Ir(CH2CHCH2)(CO)3(ads) → Ir(CH2CHCH)(CO)3(ads) + H(ads) on the Ir(111) surface; harmonic transition-state theory on r2SCAN+rVV10//rev-vdW-DF2 (remark: the same calculation in rev-vdW-DF2 missed its lab check on barriers; a bond is so stretched that an adsorbate may be little more than its pieces; a ligand is bound by another atom than usual; the barrier may be far too high, as the path may not begin at the reactant's lowest pose; it probably has a faster way to split); log10 of the forward rate constant in s⁻¹ (200 °C): 8.5; log10 of the forward rate constant in s⁻¹ (300 °C): 9.4; log10 of the forward rate constant in s⁻¹ (400 °C): 10.0